Calculated properties

r²SCAN+rVV10 run on bare Al(111) following iodine adsorption, 4.8 × 10¹⁴ cm⁻² I added, surface area of 0.83 nm² per cell (remark: from a provisional projection) finished: mean ICOHP of the intact back bonds to Al before the modification (surface Al bonded to 1 I of the added atoms) = -1.97 eV, mean ICOHP of the intact back bonds to Al after the modification (surface Al bonded to 1 I of the added atoms) = -1.83 eV
r²SCAN+rVV10 run on (Y, Ge)-codoped Hf₀.₅Zr₀.₅O₂ in the antipolar Pbca structure (6.25% and 3.12% cation substitution, respectively, with compensating vacancies at 1.56% of O sites), stress-free, Zr₁₅Hf₁₄Y₂GeO₆₃ SQS supercell, one configuration finished: effective coordination number of Y = 6.8, mean bond length of Y = 2.268 Å, effective coordination number of Hf = 6.6, mean bond length of Hf = 2.126 Å, effective coordination number of Zr = 6.7, mean bond length of Zr = 2.144 Å
r²SCAN + defect scattering theory run on Ir (Fm-3m), interstitial H (remark: spin-orbit coupling would change it) finished: residual resistivity in the dilute limit = 0.213 μΩ cm per at.%
optB88-vdW//rev-vdW-DF2 run on the reaction 3 IrCp(CO)2(g) + 5/2 Si2H6(g) → Ir3Si5(s) + 3 CpH(g) + 6 CO(g) + 6 H2(g) (remark: this method missed its lab check, putting depositions too far uphill) finished: electronic reaction energy = -2.16 eV, reaction free energy with each gas at 1 bar (200 °C) = -7.92 eV, reaction free energy with each gas at 1 bar (300 °C) = -9.03 eV, reaction free energy with each gas at 1 bar (400 °C) = -10.14 eV
HSE06 run on interstitial O₂ in a-InGaZnO with In:Ga:Zn = 1:1:2, avg. of sites next to voids, EC − EF = 0, ref. O₂(g) (remark: a learned potential made the glass; not checked against measurements, and a related check on crystals missed; without dispersion) finished: formation energy (charge 0) = 0.98 eV, formation energy (charge -1) = 0.40 eV, formation energy (charge -2) = -0.12 eV
RPBE ΔSCF on r²SCAN+rVV10 geometries run on clean (110)-oriented RuAl surface, surface Al atom (bonded to 6 Ru and 4 Al, and to W of the adsorbate; 0.1 Å below the adsorbate-free surface's top heavy atom; one of 2 alike) beside reacted WCl6 (split into Cl4W (on Al and Ru) and 2 × Cl (on Al and Ru)), adsorption density 1.00 nm⁻² (remark: its lab check passed, but had no case like this; its calibration, in a metal, may not carry over; other products may be lower) finished: core-level Al 2p3/2 binding energy (from the Fermi level, calibrated to one measured line) = 72.07 eV
HSE06 run on amorphous gallium-zinc oxide (2:1 Ga:Zn), O vacancy (charge +1; the missing O was bonded to 2 Ga and 1 Zn; nearest metals Ga at 1.7 Å, Ga at 1.8 Å, Zn at 2.2 Å, Zn at 3.0 Å and Ga at 3.0 Å) (remark: not checked against measurements; a learned potential made the glass) finished: energy relative to the mean of the two neighbouring charge states (positive if this form is never stable) = 1.01 eV
PBEsol run on the Al-terminated θ-CuAl2(110) / 4 atomic planes of rock-salt TiN(001) / Al-terminated θ-CuAl2(110) junction, listed from the bottom up, matched at 5:12:5 surface cells, strained by up to 2.8%, each crystal's close-packed rows turned from the last one's by 16° then 16° (remark: the same calculation in r2SCAN missed its lab check; an idealized interface; a lower structure may exist) finished: work of adhesion (between the TiN and the upper CuAl2) = 1.31 J/m²
transition-state theory on ωB97M-V//PBE0-D3(BJ) run on gas-phase reaction PH2(vinyl) → PH3 + C2H2 (remark: not checked against measurements) finished: log10 of the high-pressure rate constant in s⁻¹ (200 °C) = -23.0, log10 of the high-pressure rate constant in s⁻¹ (300 °C) = -16.7, log10 of the high-pressure rate constant in s⁻¹ (400 °C) = -12.3
HSE06 on r²SCAN geometries run on amorphous InGaZnO4 of low density (5.24 g/cm³), O atom (bonded to 2 In and 1 Ga; 2.83 Å from the defect) at an O vacancy holding one H (charge -1; as H on metal; the missing O was bonded to 2 In and 2 Zn; nearest metals Zn at 2.1 Å, In at 2.2 Å, In at 2.3 Å, Zn at 2.3 Å and Ga at 3.4 Å) (remark: such values missed their lab check; a learned potential made the glass; it may ionize in a larger cell; metals trap two of the electrons, and in HSE06 such forms are almost never as stable as charge +1) finished: quadrupole coupling C_Q of ¹⁷O = 5.46 MHz
r²SCAN-D4//ωB97X-D3(BJ) run on gas-phase dissociative ionization e⁻ + Nb(NMe2)5 → Nb(NMe2)4⁺ + NMe2 + 2 e⁻ (remark: not checked against measurements) finished: thermochemical threshold energy at 0 K = 6.82 eV
rev-vdW-DF2 run on bond-breaking step that turns adsorbed SiHF₃ into adsorbed SiF₃ plus hydrogen adatom on Si/Ti-terminated Ti₅Si₃(0001) (remark: the program warned about an electronic state; the barrier may be too low, as DFT didn't follow the whole path; it probably has a faster way to split) finished: Si-H distance in the transition state (breaking bond) = 2.49 Å, magnitude of the transition state's imaginary frequency (rigid slab) = 327 cm-1, net Bader charge on the adsorbate in the transition state = -1.27 e, zero-point correction to the forward barrier = -0.09 eV
PBEsol run on P21/c monoclinic phase of ZrO₂ with Ca dopants at 9.38% of cation sites and charge-neutralizing O vacancies at 4.69% of sites, stress-free, Zr₂₉Ca₃O₆₁ SQS supercell, one configuration (remark: not checked against measurements) finished: shortest edge of the pseudocubic cell = 5.169 Å, middle edge of the pseudocubic cell = 5.195 Å, longest edge of the pseudocubic cell = 5.320 Å
DD-r²SCAN run on monoclinic HfO₂ (P2₁/c, no. 14), hydrogen–fluorine defect pair (Hᵢ–F_O), O sublattice position coordinated by 4 Hf atoms, mean separation 2.20 Å, total spin magnetization 1 μB (charge state -1), 0 μB (charge state -2), metastable state of the -1 defect (remark: it has rearranged away from the named sites; one charge is never the lowest (negative U)) finished: mass-weighted displacement ΔQ between the charge states (-1/-2) = 2.90 amu^½ Å, largest displacement of an atom between the charge states (-1/-2) = 0.21 Å
scalar-relativistic CCSD(T) run on pair of neutral Na and Rh atoms in vacuum, pair energy minus the sum of the isolated-atom energies, lowest state found (remark: not checked against measurements) finished: interaction energy (2.2 Å apart) = -0.737 eV, interaction energy (2.4 Å apart) = -1.199 eV
ωB97X-D3(BJ) run on gaseous Ru(cod)(CO)2⁺, doublet, cation of: dicarbonyl(1,5-cyclooctadiene)ruthenium finished: zero-point energy = 5.528 eV
r²SCAN+rVV10 run on otherwise clean Si(001)-2×1, with one As atom in the nearest like top site that isn't bonded to the site, reaction Cl* + H* → HCl(g) (recombinative desorption) at neighbouring atoms of two dimers in one row (Si-Cl and Si-H), 2.36 nm² cell finished: zero-point correction to the reaction energy (to the separated products) = -0.08 eV
RPBE run on B2 ScCu (Pm-3m) (remark: not checked against measurements) finished: electron-phonon coupling constant λ = 0.358, transport electron-phonon coupling constant λ_tr = 0.431, logarithmic average phonon energy ω_log = 12.6 meV
rev-vdW-DF2//r²SCAN+rVV10 run on CH3 adsorbed on bare Si(100), with buckled dimers (p(2×2)), coverage 0.85 per nm², intact (remark: the same calculation in r2SCAN+rVV10 missed its lab check) finished: adsorption energy (negative if bound) = -3.01 eV
B2GP-PLYP-D3(BJ)//ωB97X-D3(BJ) run on gaseous Fe(allyl)⁻, quintet, anion of: (allyl)iron (remark: the triplet is spin-contaminated, so the true gap may differ much; an electronic state is unsure) finished: electronic energy of the triplet relative to the quintet = -0.01 eV
HSE06 (partly with r²SCAN force constants) + T-matrix and Boltzmann transport run on 3C-SiC (F4̄3m, no. 216), lanthanum dopant on a silicon site (LaSi), neutral charge state, 1 unpaired electron, defect concentration 1 × 10²⁰ cm⁻³ (remark: the same calculation in r2SCAN missed its lab check; leaves out scattering by the defect's spin or reorientation; from a small supercell, whose images affect the defect strongly) finished: mean phonon-defect scattering rate from the mass change alone (2 THz) = 1.4 ns⁻¹, mean phonon-defect scattering rate from the mass change alone (3 THz) = 13 ns⁻¹, mean phonon-defect scattering rate from the mass change alone (4 THz) = 120 ns⁻¹, mean phonon-defect scattering rate from the mass change alone (6 THz) = 240 ns⁻¹, mean phonon-defect scattering rate from the mass change alone (8 THz) = 75 ns⁻¹, mean phonon-defect scattering rate from the mass change alone (12 THz) = 61 ns⁻¹
B2GP-PLYP-D3(BJ)//ωB97X-D3(BJ) run on gas-phase dissociative electron attachment e⁻ + Ni(CO)3(SMe2) → Ni(CO)3⁻ + Me2S (remark: not checked against measurements; spin-contaminated) finished: thermochemical threshold energy at 0 K = 0.44 eV
r2SCAN run on BN (F-43m), Zn on B's site, in its lowest form at each charge (remark: one charge would lose its carrier to a band; not checked against measurements) finished: transition level above valence band (+1/0) = -0.14 eV, pressure coefficient of the transition level's height above the valence band (+1/0) = 0 meV/GPa, pressure coefficient of the transition level's depth below the conduction band (+1/0) = 3 meV/GPa
scalar-relativistic LDA run on pair of neutral S and Os atoms in vacuum, pair energy minus the sum of the isolated-atom energies, lowest state found (remark: not checked against measurements) finished: interaction energy (0.3 Å apart) = 7114.9 eV, interaction energy (0.35 Å apart) = 4762.7 eV, interaction energy (0.4 Å apart) = 3297.2 eV, interaction energy (0.45 Å apart) = 2326.4 eV, interaction energy (0.5 Å apart) = 1671.3 eV, interaction energy (0.6 Å apart) = 918.9 eV
r²SCAN+rVV10 run on hydrogenated amorphous silicon carbonitride (SiCN:H) with 39% H (modelled as Si36N22C28H54), reaction Si-H + H2 → Si-H + H2 of one molecule with one Si-H bond, at one 1.48 Å bond picked for a low transition state, with the attacked Si bonded to 1 H and 3 C, and the leaving H to 1 Si, in the product (remark: the glass is a bond-switching model) finished: Bader charge of the attacked Si = 2.70 e, Bader charge of the molecule's attacking H = -0.68 e
HSE06 run on bixbyite In₂O₃, cobalt dopant on an indium site (CoIn), lowest-energy configuration for each charge state (remark: not checked against measurements) finished: relaxation volume (charge 0) = -7.7 Å³
HSE06-D3(BJ)//r²SCAN+rVV10 run on pristine α-quartz SiO₂(0001) reconstructed to close the surface with siloxane bridges, reaction H2S → SH* + H* (dissociative adsorption), in-plane supercell area of 1.44 nm² (remark: one edge is a state of the slab's back) finished: calculated gap of the thin slab with its surface states (before the step) = 7.71 eV, highest occupied level of the slab (before the step, relative to vacuum) = -9.71 eV, lowest unoccupied level of the slab (before the step, relative to vacuum) = -2.00 eV
r²SCAN+rVV10 run on atomic N adsorbed on W(110), with half a layer of O in threefold hollows (2×1), coverage 0.88 per nm² (remark: a bond of the surface opens) finished: deformation energy of the surface = 0.71 eV, interaction energy of the deformed adsorbate and surface = -6.92 eV, nonlocal dispersion term of the adsorption energy = -0.14 eV, zero-point energy change on adsorption = 0.10 eV, highest harmonic wavenumber of the adsorbate = 615 cm-1
r2SCAN run on Cl at the Mo Σ3 (111) symmetric tilt GB with [11̄0] tilt axis (bcc), most energetically favourable site, 1 impurity atom per 0.69 nm² finished: shortest Cl-Mo distance from the solute = 2.35 Å, Bader charge of the Cl solute = -0.93 e, Voronoi volume of the Cl solute = 14.7 Å³
r²SCAN+rVV10 run on Mo_1 on clean TiC(100), before reaction with the surface (remark: this method missed its lab check) finished: binding energy against the free atom (positive if bound) = 3.30 eV
PBEsol on r²SCAN+rVV10 geometries run on proton bound to O at the 180° domain wall on (11-20) in R3c LiTaO3, Y wall, defect charge +1, fractional position (0.25, 0.625, 0.875) in the non-polar parent's rhombohedral cell, areal density one defect per 81 Å² (remark: not checked against measurements; uncorrected for its images' field, which can attract the wall) finished: size of its energy difference between the two domains = 0.003 eV
scalar-relativistic ωB97M-V run on pair of neutral Ru and Re atoms in vacuum, pair energy minus the sum of the isolated-atom energies, lowest state found (remark: not checked against measurements; lacks spin-orbit coupling, which matters here) finished: interaction energy (1.1 Å apart) = 135.9 eV, interaction energy (1.2 Å apart) = 80.25 eV, interaction energy (1.3 Å apart) = 46.28 eV, interaction energy (1.4 Å apart) = 25.61 eV, interaction energy (1.5 Å apart) = 13.23 eV, interaction energy (1.6 Å apart) = 6.009 eV